Calculated properties

| compound | system | functional | remark | Si 2p BE (vs. Si VBM, calibrated to one measured line) [eV] |
|---|---|---|---|---|
| SiO2 on Si(001) | mean line of the regular Si atoms inside the Si in a stack | HSE06 ΔSCF | one small model of the interface | 99.15 |